{"compound": "intermetallic Hf3Nb3Pd2", "space_group": "Immm", "method": "r2SCAN", "avg. distance from Hf to its 14 NNs [Å]": 3.104}
{"compound": "intermetallic HfNb3PdIn", "space_group": "P1", "method": "PBEsol", "avg. distance from Hf to its 14 NNs [Å]": 3.047}
{"compound": "intermetallic HfTiIr2", "space_group": "Imma", "method": "r2SCAN", "avg. distance from Hf to its 14 NNs [Å]": 2.963}